r2SCAN+rVV10 run on clean β-Si3N4(0001) surface, Cl atom (bonded to N of the surface) of reacted ClF3 (split into Cl (on N) and 3 × F (on Si)), surface concentration Γ = 0.67 nm⁻² (remark: the surface is metastable, as it has a lower form; other products may be lower) finished: Cl–N bond length to the surface = 1.74 Å, z coordinate relative to the highest non-hydrogen atom of the slab without adsorbate = 0.9 Å